Calculated properties

With DD-RSH-CAM, we obtain for a strontium dopant on a gallium site in wurtzite GaN (#186) a distance from the Sr atom to its nearest neighbour, N (charge +1) of 2.27 Å, a displacement of the Sr atom from the lattice site (charge +1) of 0.18 Å, a distance from the Sr atom to its nearest neighbour, N (charge 0) of 2.27 Å, a displacement of the Sr atom from the lattice site (charge 0) of 0.20 Å, a distance from the Sr atom to its nearest neighbour, N (charge -1) of 2.28 Å and a displacement of the Sr atom from the lattice site (charge -1) of 0.04 Å.

With HSE06 (partly with r2SCAN force constants) + T-matrix and Boltzmann transport, we obtain for As on P's site in zinc-blende InP (F-43m) (neutral, 1e20 defects/cm³, 300 K, relaxation-time approximation) (remark: the same calculation in r2SCAN missed its lab check) a phonon frequency (below which 50% of the heat is carried) of 1.4 THz and a phonon mean free path (below which 50% of the heat is carried) of 480 nm.

Calculations on the complex formed by a nitrogen dopant on an oxygen site and the gallium vacancy in β-Ga₂O₃ (charge -1, spin 1/2, on the Ga site with 4 O at a mean 1.84 Å and the O site with 3 Ga at a mean 1.87 Å, about C1 symmetry, nucleus: Ga with 6 O at 1.93 to 2.05 Å, 2.9 Å from the atom with the most spin) with DD-PBE0 on HSE06 geometries (remark: this charge is never the stable one) yield a quadrupole coupling eQVzz/h of ⁶⁹Ga of -7.29 MHz and a net spin on the atom (in its Voronoi cell) of 0.004 electrons.

Calculations on an isolated neutral I–Hg atom pair (collision: head-on, energy: CM frame, electronic state: lowest found) with scalar-relativistic r2SCAN (remark: not checked against measurements) yield a distance of closest approach (at 1 eV) of 2.205 Å, a distance of closest approach (at 3 eV) of 2.061 Å, a distance of closest approach (at 10 eV) of 1.832 Å, a distance of closest approach (at 30 eV) of 1.581 Å, a distance of closest approach (at 100 eV) of 1.293 Å and a distance of closest approach (at 300 eV) of 1.042 Å.